First-principles data

Experiment gives Mg3BeAl8O16 (P63mc) a density of 3.61 g/cm³ (taaffeite, mean specific gravity of gem material). With r²SCAN, we obtain for Mg3BeAl8O16 [P63mc] a rigidity modulus of 119 GPa, a tensile modulus of 300 GPa, a lateral contraction ratio ν of 0.26, a density of 3.59 g/cc, a bulk modulus of elasticity of 204 GPa and a universal elastic anisotropy index of 0.13.

Calculations on monoclinic NdGeBO5 [P21/c] with r²SCAN yield an abs(CQ) for B of 1.15 MHz and a highest zero-field quadrupole resonance frequency of the B nuclei of 0.614 MHz.

With r2SCAN+rVV10, we obtain for orthorhombic lanthanum zinc tin selenide (La2ZnSnSe5) [Cmc21] a 5d orbital population per La atom (occupied states) of 1.7, a 4f orbital population per La atom (occupied states) of 0.2, a VBM-referenced center of mass of the occupied La 4f partial DOS of -2.21 eV, a 3d orbital population per Zn atom (occupied states) of 10, a VBM-referenced center of mass of the occupied Zn 3d partial DOS of -7.23 eV and a 5s orbital population per Sn atom (occupied states) of 1.9.

With r²SCAN, we obtain for tetragonal intermetallic HfZrNbPd [P4mm] a spectral reflectance R(λ) at 450 nm of 53 %, a spectral reflectance R(λ) at 550 nm of 63 %, a spectral reflectance R(λ) at 633 nm of 62 % and a spectral reflectance R(λ) at 650 nm of 63 %.

Calculations on trigonal CuNb4C2S4 [P3m1] with r2SCAN+rVV10 yield an ε2^inter(3 eV) of 15 and an ε2^inter(5 eV) of 9.4.

With r²SCAN, we obtain for orthorhombic intermetallic SrMgPt2Ga4 [Amm2] a real part of the dielectric function at 633 nm of -8.0 and an imaginary permittivity ε″ at 633 nm of 19.

With r²SCAN, we obtain for orthorhombic intermetallic Nb2NiRh3 [Cmmm] an ε2^inter(0.5 eV) of 57, an ε2^inter(0.75 eV) of 47, an ε2^inter(1 eV) of 43, an ε2^inter(1.25 eV) of 40, an ε2^inter(1.5 eV) of 48 and an ε2^inter(2 eV) of 40.

Calculations on orthorhombic Rb5SbS4Br2 [Amm2] with r2SCAN+rVV10 yield a mean Rb Bader volume of 29.1 Å^3, a mean Sb Bader volume of 19.1 Å^3, a mean S Bader volume of 39.1 Å^3 and a mean Br Bader volume of 45.1 Å^3.

Calculations on Na2ClF [P4/nmm] with r²SCAN yield a volume per atom of 18.1 A^3/atom.

Calculations on Y2FeIr3 [R-3m] with r²SCAN yield a largest local spin moment inside an integration sphere of 2.93 μB.

Calculations on tetragonal intermetallic Sr2Mg4Sn3Bi [P-4m2] with r²SCAN yield a Mg–Sn nearest-neighbor distance of 2.74 Å, a Mg–Bi nearest-neighbor distance of 2.93 Å and a Sr–Mg nearest-neighbor distance of 3.73 Å.

With r²SCAN, we obtain for orthorhombic intermetallic Ag4Au3Zn4 [Imm2] a mean ε2 over 800–2500 nm (interband only, no Drude term) of 34.

With r2SCAN+rVV10, we obtain for tetragonal cesium rubidium cadmium chloride (CsRb2CdCl5) [I4/mcm] an abs(CQ) for Rb of 13.3 MHz, a highest zero-field quadrupole resonance frequency of the Rb nuclei of 6.66 MHz, a Cd-site Vzz of -4.00 ×10²¹ V/m² and a (Vxx − Vyy)/Vzz at the Cd site of 0.00.

With r²SCAN, we obtain for Rb2PrHoO4 [P2/m] (remark: 4f levels left out) an energy above hull (E_hull) of 18 meV per atom and a density of 6.22 g/cc.

Calculations on monoclinic intermetallic La3Ni2Ga4 [C2/m] with r²SCAN yield a Ni-site Vzz of -2.09 ×10²¹ V/m², a (Vxx − Vyy)/Vzz at the Ni site of 0.86, an abs(CQ) for Ni of 8.19 MHz and a highest zero-field quadrupole resonance frequency of the Ni nuclei of 4.57 MHz.

With r²SCAN, we obtain for monoclinic strontium cadmium zinc oxide (SrCdZnO3) [P21/m] a Zn–O nearest-neighbor distance of 1.97 Å, a Cd–O nearest-neighbor distance of 2.30 Å and a Sr–O nearest-neighbor distance of 2.54 Å.